DFT results

gas-phase reaction TiPh(NMe2)3 → Ti(NMe2)3 + Ph by a collision-limit estimate on CCSD(T)//PBE0-D3(BJ) (remark: not checked against measurements) => log₁₀ of the upper-bound high-pressure-limit rate coefficient in s⁻¹ at 200 °C -18.0, log₁₀ of the upper-bound high-pressure-limit rate coefficient in s⁻¹ at 300 °C -11.4, log₁₀ of the upper-bound high-pressure-limit rate coefficient in s⁻¹ at 400 °C -6.9
wurtzite AlN (P6_3mc), carbon on the nitrogen site neighboring the nitrogen vacancy (C_N–V_N), charge +1, spin 1/2, about Cs symmetry, nucleus: Al with 3 N at 1.83 to 1.85 Å, with the most spin, mean of 2 alike by HSE06 (remark: the isotropic part lacks core polarization) => smallest-magnitude principal value of the ²⁷Al hyperfine tensor 41.7 MHz, intermediate-magnitude principal value of the ²⁷Al hyperfine tensor 42.0 MHz, ²⁷Al principal hyperfine constant Aii (largest in magnitude) 79.0 MHz
OsYB4 (Pbam), structure optimized with r2SCAN, axes chosen so that b > a > c by HSE06 => G/A (ballistic) across (001) 0.196 ×10¹⁵ S/m², G/A (ballistic) across (100) 0.242 ×10¹⁵ S/m², G/A (ballistic) across (010) 0.212 ×10¹⁵ S/m², G/A (ballistic) across (110) 0.240 ×10¹⁵ S/m², G/A (ballistic) across (101) 0.215 ×10¹⁵ S/m², G/A (ballistic) across (011) 0.202 ×10¹⁵ S/m²
zinc-blende InAs (F-43m), calcium on the indium site (Ca_In), [defect] = 1×10²⁰ cm⁻³, q = -1, ignoring scattering from mobile carriers by r2SCAN + T-matrix and Boltzmann transport (remark: this method missed its lab check on dopants that give free carriers; the defect's scattering is probably a little low; the host's gap nearly or wholly closes in this functional) => phononic thermal conductivity kph at 200 K 15.7 W/m·K, phononic thermal conductivity kph at 400 K 8.98 W/m·K, phononic thermal conductivity kph at 600 K 6.28 W/m·K
elementary step *SiF → *F + *Si on the Si-terminated tetragonal MoSi2(112) surface by harmonic transition-state theory on optB88-vdW//rev-vdW-DF2 (remark: the same calculation in rev-vdW-DF2 missed its lab check on barriers; the surface itself rearranges) => log10 of the rate constant of the forward reaction in s⁻¹ at 200 °C 6.4, log10 of the rate constant of the forward reaction in s⁻¹ at 300 °C 7.5, log10 of the rate constant of the forward reaction in s⁻¹ at 400 °C 8.3, log10 of the reverse rate constant in s⁻¹ at 300 °C, per site at unit coverages 1.7
dissociative electron attachment to gas-phase InCl3(AsH3) producing InCl3⁻ and AsH3 by r2SCAN-D4//ωB97X-D3(BJ) (remark: not checked against measurements) => minimum energy thermochemically required for the reaction at 0 K -1.95 eV
(OH + H)/Ge(100)-(2×1) with one pair on every dimer and all pairs oriented alike along the row, band of the bend of OH bonded to Ge (the lower in wavenumber of 2 such; one mode per cell) at the reacting site after the step O-H* + HfCl4 → O-HfCl3* + HCl, 1.3 nm² surface cell by r2SCAN+rVV10 (remark: the product may have lower forms) => harm. freq. 914 cm^-1, harmonic wavenumber after deuteration (H → D) 681 cm^-1
an O vacancy holding one H in amorphous In-Ga oxide (In:Ga = 2:1) by HSE06 (remark: a learned potential made the glass; not checked against measurements; in r2SCAN it would probably ionise first at some sites) => standard deviation over sites of the lowest single-hop migration barrier for H moving between metal atoms, charge state +1 0.66 eV, SD over sites of the lowest one-hop barrier from H on a metal to a hydroxyl, charge state +1 0.35 eV
bare Ru(0001), reaction HfCpCl3 → C5H4Cl3Hf* + H* (by C-H scission; HfCpCl3 = trichloro(cyclopentadienyl)hafnium) at a full inhibitor layer of acetylacetone (enol) (bound by Hacac → C5H7O2* + ½ H2; 2.5 per nm²), 1.57 nm² cell, gas at 10 Pa by transition-state theory on rev-vdW-DF2//r2SCAN+rVV10 (remark: not checked against measurements; assumes that the H is carried off; the inhibitors move aside, over an unknown barrier; with estimated vibrations) => log₁₀ of the net reaction rate per surface site (s⁻¹) at 150 °C, side reactions ignored -2.4, log₁₀ of the net reaction rate per surface site (s⁻¹) at 250 °C, side reactions ignored -2.3, log₁₀ of the net reaction rate per surface site (s⁻¹) at 350 °C, side reactions ignored -2.2
vacancy-compensated Sc-doped Pca2₁ Hf0.5Zr0.5O2, Sc on 6.25% of cation sites and vacancies on 1.56% of O sites, zero stress, one Hf15Zr15Sc2O63 SQS supercell, coherent switching path through the t-phase by PBEsol (remark: the same calculation in r2SCAN+rVV10 missed its lab check; real films switch at far lower fields) => intrinsic switching field from the maximum slope of the energy path, forward 11.3 MV/cm, intrinsic coercive field from the maximum slope of the switching path, backward 10.8 MV/cm
ring opening of adsorbed cyclo[CCCCHCHCH] to CCHCHCHCC* on Ir(111) by harmonic transition-state theory on RPBE//rev-vdW-DF2 => log10 of the rate constant of the forward reaction in s⁻¹ at 200 °C 3.3, log10 of the rate constant of the forward reaction in s⁻¹ at 300 °C 5.0, log10 of the rate constant of the forward reaction in s⁻¹ at 400 °C 6.3, decadic logarithm of the backward rate coefficient in s⁻¹ at 300 °C -1.8
Si-doped GaN (P63mc, 1.39% of N sites substituted, 6.1×10²⁰ cm⁻³), periodic dopants in charge state q = 0, undoped lattice parameters from r2SCAN, w/o SOC by LAK on r2SCAN geometries (remark: not checked against measurements; the valence band edge is ill-defined) => calculated mean height above the valence band edge of the majority-spin impurity band in the forbidden gap 0.58 eV, calculated offset from the valence band maximum to the bottom of the majority-spin in-gap dopant band 0.49 eV, calculated energy from the top of the valence band to the top of the majority-spin impurity band within the bandgap 0.65 eV, electron filling of the in-gap majority-spin dopant band 100 %, Si site-projected character of the majority-spin impurity band (IB) within the bandgap 22 %, fraction of the majority-spin in-gap impurity band localized on the nearest neighbors of Si 25 %
InP (F-43m), cleavage fracture along a (110) sheet of H_i defects, H areal density 4.05 nm⁻² or 1 per 2D primitive cell, no net charge, interplanar spacing 2.09 Å at the cut, both faces In/P-terminated, H left on the relaxed surface after cleavage by r²SCAN (remark: may be a surface state) => ionization energy from the highest occupied level of the H-containing surface 4.38 eV
amorphous Ga2O3, Ga atom (with a share of the trapped electrons; neighbours O at 1.90, 1.93, 2.05 and 2.19 Å; nearest metal Ga at 2.36 Å; 1.92 Å from the defect) at an O vacancy holding one H (charge -1; as H on metal; the missing O was bonded to 3 Ga; nearest metals Ga at 1.7 Å, Ga at 1.9 Å, Ga at 2.2 Å, Ga at 2.7 Å and Ga at 3.2 Å) by HSE06 on r2SCAN geometries (remark: such values missed their lab check; a learned potential made the glass; metals trap two of the electrons, and in HSE06 such forms are almost never as stable as charge +1) => C_Q(⁷¹Ga) -31.0 MHz, quadrupole asymmetry parameter η 0.61
surface reaction Ta(CH3)2Cl(a) → Ta(CH3)2(a) + Cl(a) on the N termination of ε-TaN(10-11) by harmonic transition-state theory on RPBE//rev-vdW-DF2 => log10 of the rate constant of the forward reaction in s⁻¹ at 200 °C 10.8, log10 of the rate constant of the forward reaction in s⁻¹ at 300 °C 11.2, log10 of the rate constant of the forward reaction in s⁻¹ at 400 °C 11.5, log10 of the reverse rate constant in s⁻¹ at 300 °C, per site at unit coverages 6.2
the fcc Cu(111) / Mo-terminated A15 Mo3Si(001) junction, listed from the bottom up, matched at 17:4 surface cells, strained by up to 1.9%, each crystal's close-packed rows turned from the last one's by 7° by r²SCAN (remark: an idealized interface; a lower structure may exist) => interface plane spacing, Cu (lower) / Mo3Si (upper) 0.86 Å, closest Cu–Si contact across the lower Cu/upper Mo3Si interface 2.38 Å, closest Cu–Mo contact across the lower Cu/upper Mo3Si interface 2.57 Å
dissociation of star-shaped C4* into CCC* and C* on Si-terminated NiSi2(111), star-C4: three bare carbon atoms around a fourth by rev-vdW-DF2 (remark: not checked against measurements; the surface itself rearranges) => reaction energy with each species adsorbed separately -0.61 eV
alpha-quartz SiO2 (P3_221), selenium on the oxygen site (Se_O), net magnetization 1 μB (q = -1), 0 μB (q = -2), metastable geometry for q = -1 by DD-r2SCAN (remark: one charge is never the lowest (negative U); such values missed their lab check) => vertical optical emission energy, conduction band to defect, charge -1 before capture 2.37 eV, vertical photoionization energy for electron emission from charge state -2 4.52 eV, vertical luminescence energy for valence-band hole capture, initial defect charge -2 6.06 eV, vertical photoionization energy for hole emission from charge state -1 8.21 eV
diamond cubic Si (Fd-3m), interstitial Cr, charge +1, spin 5/2, about Td symmetry, nucleus: Si with 4 Si at 2.35 to 2.36 Å, 5.95 Å from the atom with the most spin, mean of 12 alike by HSE06 (remark: the isotropic part lacks core polarization) => ²⁹Si A-tensor principal component of least magnitude -0.96 MHz, ²⁹Si hyperfine parameter A2 (principal values ordered by magnitude) -1.00 MHz, largest-magnitude principal component of A(²⁹Si) -1.40 MHz
Al7BN8 (Cm), Mo on Al's site, an ordered alloy, on the 4b site with 4 N neighbours at a mean 1.90 Å by HSE06 => nearest-neighbour Mo–N distance, charge state +3 1.79 Å, off-centre displacement of the Mo atom at charge +3 0.14 Å, nearest-neighbour Mo–N distance, charge state +2 1.80 Å, off-centre displacement of the Mo atom at charge +2 0.14 Å, nearest-neighbour Mo–N distance, charge state +1 1.92 Å, off-centre displacement of the Mo atom at charge +1 0.18 Å
single Mo atom on Se-deficient freestanding monolayer GaSe, one Se atom removed from the top surface, adatom arriving from the upper side, at its relaxed position by r2SCAN+rVV10 => QTAIM charge of Mo 0.43 e, site-projected moment of Mo (Hirshfeld scheme) 3.39 μB, total spin moment M_tot 4 μB, shortest Mo-Ga distance 2.54 Å, shortest Mo-Se distance 2.85 Å
amorphous In-Ga-Zn-O (In:Ga:Zn = 3:1:1), O atom (neighbours Ga at 1.84 Å (which has 4 O), Zn at 1.97 Å (4 O), In at 2.21 Å (6 O)), defect-free quenched configuration #3, spectral broadening 1 eV, measured ZnO peak used as the energy calibration standard by r2SCAN with half a core hole (remark: such values missed their lab check; a learned potential made the glass) => O K-edge onset energy (σ = 0.25 Mb) 531.84 eV, center of mass of the O K-edge XAS spectrum between 528 and 548 eV 538.91 eV, energy position of peak 1 of 3 in the O K-edge X-ray absorption near-edge structure 533.8 eV, O K-edge absorption peak energy (2nd of 3 peaks) 536.6 eV, energy of the 3rd of 3 peaks in the O K-edge XAS spectrum 541.5 eV
Ta (Im-3m), under uniaxial compression along [100], all other stress components relaxed by r²SCAN => Ta–Ta bond length (most elongated bond, 0% compressive strain) 3.303 Å, Ta–Ta bond length (most elongated bond, 0.8% compressive strain) 3.313 Å, Ta–Ta bond length (most elongated bond, 2% compressive strain) 3.329 Å, Ta–Ta bond length (most elongated bond, 4% compressive strain) 3.357 Å, Ta–Ta bond length (most elongated bond, 5% compressive strain) 3.372 Å, Ta–Ta bond length (most elongated bond, 5.5% compressive strain) 3.382 Å
W_2/α-Al2O3(0001) (fluorinated surface, 15.3 bridging F nm⁻²), most stable structure located, not reacted with the substrate by PBEsol (remark: the same calculation in r2SCAN+rVV10 missed its lab check; the flat form isn't level) => Eb/n relative to isolated adatoms (positive = attractive) 2.69 eV, energy cost of splitting off one atom as an isolated adatom 5.39 eV, excess energy per atom relative to the bulk metal 6.44 eV, per-atom atomization energy of the supported cluster, to free atoms and the bare surface 2.71 eV